vdW-DF-cx gives the (10-10) surface of wurtzite GaN [P63mc] (8.3 Å film) a surface formation energy of 1.92 J m-2.

PET-OMat-S (machine-learned potential) predicts that the (10-10) facet of NiCuSb2 (nickel copper antimonide) [P-3m1] (film thickness 3.5 Å) has a surface formation energy of 0.60 J m-2.

PBE predicts that the (11-20) facet of NaSnS2 (sodium tin sulfide) [R-3m] (film thickness 5.8 Å) (remark: doubtful: it includes the strain energy of another functional's geometry) has a surface formation energy of 0.36 J m-2.

PBE predicts that ordered Mg2Si0.5Ge0.5 (11-20) [R-3m] (film thickness 4.5 Å) (remark: doubtful: it includes the strain energy of another functional's geometry) has a surface formation energy of 0.72 J m-2.

PET-OMat-S (machine-learned potential) predicts that intermetallic Ni2AuAg (010) [C2/m] (film thickness 5.5 Å) has a surface formation energy of 1.24 J m-2.

optB88-vdW predicts that the (11-20) surface of AuCu3OS [R3m] (13.1 Å film) (remark: doubtful: it includes the strain energy of another functional's geometry) has a surface formation energy of 0.59 J m-2.

PBE gives Au (111) (film thickness 4.7 Å) (remark: doubtful: it includes the strain energy of another functional's geometry) a surface formation energy of 0.60 J m-2. Measurements on Au (Fm-3m) find a mean surface energy of 1.41 J/m² (near melting point).

PBE gives the (110) surface of MoSi2-type Au2Al [I4/mmm] (7.0 Å film) (remark: doubtful: it includes the strain energy of another functional's geometry) a surface formation energy of 0.77 J m-2.